Ir7Ga in Fm-3m, substitutional Al impurity at the Ga site, 1 in 4
functional: HSE
substitutional energy: -1.28 eV

chalcopyrite zinc silicon arsenide in I-42d, substitutional Sb impurity at the As site, 1 in 16
functional: r2SCAN+rVV10
substitutional energy: 0.78 eV

Hf3S4Te2 in P3m1, substitutional Zr impurity at the Hf site (site 2 of 3), 1 in 12
functional: PET-OMat-S (machine-learned potential)
remark: doubtful: it includes the strain energy of another functional's geometry
substitutional energy: 0.05 eV

CuAl2-type Ta2Ni, substitutional Mg impurity at the Ta site, 1 in 16
functional: GGA-PBEsol
substitutional energy: 1.19 eV